* Y3ScRh4Te4 (yttrium scandium rhodium telluride) (P-43m): mBEEF hole conductivity effective mass (directional harmonic mean) 0.152 m₀, mixing energy relative to ScRhTe and YRhTe in the F-43m structure 8.731 meV atom⁻¹
* Li2N12NaNb3Sc6 (Fmm2): HSE06 hole conductivity effective mass (directional harmonic mean) 1.102 m₀, mixing energy relative to LiSc2NbN4 and NaSc2NbN4 in the Fmm2 structure 0.018 meV atom⁻¹
* Cd4SSeTe2 (Cm): PBEsol+D3(BJ) hole conductivity effective mass (directional harmonic mean) 0.209 m₀, mixing energy relative to Cd4S3Se and Cd4Te3Se in the Cm structure 16.95 meV atom⁻¹
* Mo2STe5W (Cm): r²SCAN+rVV10 hole conductivity effective mass (directional harmonic mean) 1.272 m₀
* S3Sc4SeTe2 (Cm): TM hole conductivity effective mass (directional harmonic mean) 0.488 m₀
* Ga8S8SeTe3 (Pmm2): PBEsol (remark: doubtful) hole conductivity effective mass (directional harmonic mean) 1.778 m₀
* As2OS2 (P1), 2D sheet, N = 2 layers: LDA (remark: doubtful) hole conductivity effective mass (directional harmonic mean) 2.421 m₀
* Ca2HgI4 (calcium mercury iodide) (R-3m): rVV10 hole conductivity effective mass (directional harmonic mean) 0.618 m₀, Voigt–Reuss–Hill shear modulus 7.38 GPa, Young's modulus (Voigt–Reuss–Hill average) 18.86 GPa, elastic constant C11 28.51 GPa, elastic constant C12 8.33 GPa
* Mg2SSe4Zn3 (Cm): r²SCAN+SOC hole conductivity effective mass (directional harmonic mean) 0.423 m₀
* GeHgMgP4Pb (I-4): MS1 hole conductivity effective mass (directional harmonic mean) 0.111 m₀, mixing energy relative to Hg2GePbP4 and Mg2GePbP4 in the I-4 structure -1.161 meV atom⁻¹
* MgZn2Se3 (magnesium zinc selenide) (I-4m2): vdW-DF3-opt1 hole conductivity effective mass (directional harmonic mean) 0.290 m₀
* ScGa2AlO6 (scandium gallium aluminum oxide) (C2/c): r²SCAN hole conductivity effective mass (directional harmonic mean) 2.213 m₀
* Al3GaP2Sb2 (Cm): AM05 hole conductivity effective mass (directional harmonic mean) 0.202 m₀
* ordered BaSe0.75Te0.25 (I4/mmm): PBEsol hole conductivity effective mass (directional harmonic mean) 0.404 m₀, Voigt–Reuss–Hill shear modulus 21.53 GPa, Young's modulus (Voigt–Reuss–Hill average) 54.23 GPa, elastic constant C11 88.81 GPa, elastic constant C12 11.43 GPa, elastic constant C13 11.81 GPa
* RbK3Na2As2 (rubidium potassium sodium arsenide) (P3m1): HLE16 hole conductivity effective mass (directional harmonic mean) 1.195 m₀
* Lu2Zr2O7 (lutetium zirconium oxide) (C2/m): EV93 hole conductivity effective mass (directional harmonic mean) 2.019 m₀
* Sb3AsS6 (P21/m): rVV10 (remark: doubtful: the gap is so narrow that the bands may be inverted) hole conductivity effective mass (directional harmonic mean) 0.615 m₀
* BrCl5Rb2Zr (I4mm): MS1 (remark: doubtful) hole conductivity effective mass (directional harmonic mean) 1.535 m₀
* N3SiSr3 (R-3): PBEsol (remark: doubtful: the gap is so narrow that the bands may be inverted) hole conductivity effective mass (directional harmonic mean) 0.576 m₀
* AgCuSSe2Si (P2_1): r²SCAN hole conductivity effective mass (directional harmonic mean) 0.888 m₀, mixing energy relative to Cu2SiSSe2 and Ag2SiSSe2 in the Cmc21 structure 3.924 meV atom⁻¹
* As2CaP4Sr (P1): r²SCAN hole conductivity effective mass (directional harmonic mean) 0.467 m₀, Voigt–Reuss–Hill shear modulus 28.93 GPa, Young's modulus (Voigt–Reuss–Hill average) 72.82 GPa, mixing energy relative to CaAsP2 and SrAsP2 in the P-1 structure 6.838 meV atom⁻¹, VRH Poisson's ratio 0.259, longitudinal acoustic velocity (polycrystalline average) 4.921 km/s
* CaClO2Y (C2/m): PBEsol (remark: doubtful) hole conductivity effective mass (directional harmonic mean) 1.658 m₀
* RhTeBr (C2/m), sheet, 3 layers: TASK hole conductivity effective mass (directional harmonic mean) 2.353 m₀
* K3In2Br5 (potassium indium bromide) (I4/mmm): r²SCAN hole conductivity effective mass (directional harmonic mean) 0.445 m₀
* SnZrO3 (tin zirconium oxide) (R-3), 2D sheet, thickness 1 layer: LDA hole conductivity effective mass (directional harmonic mean) 1.581 m₀
* Ag2S8TiY2Zr (C2/m): SCAN hole conductivity effective mass (directional harmonic mean) 0.390 m₀, mixing energy relative to YAgZrS4 and YAgTiS4 in the Imma structure 3.991 meV atom⁻¹
* Mg2AgInS4 (Cm): PBEsol (remark: doubtful) hole conductivity effective mass (directional harmonic mean) 0.815 m₀
* BeS3TeZn3 (R3m): SCAN+rVV10 hole conductivity effective mass (directional harmonic mean) 0.404 m₀, mixing energy relative to BeZn3Te4 and BeZn3S4 in the P-43m structure 62.78 meV atom⁻¹
* Ba6PtS5 (barium platinum sulfide) (C2/m): r²SCAN (remark: doubtful) hole conductivity effective mass (directional harmonic mean) 0.983 m₀
* SSb2Se2 (R3m), 2D sheet, thickness 1 layer: r²SCAN+D3(BJ) hole conductivity effective mass (directional harmonic mean) 0.677 m₀
* Po2SSeZn4 (I-42m): HSE06 hole conductivity effective mass (directional harmonic mean) 0.175 m₀
* CsNaHgTe2 (cesium sodium mercury telluride) (I-4m2): r²SCAN hole conductivity effective mass (directional harmonic mean) 0.297 m₀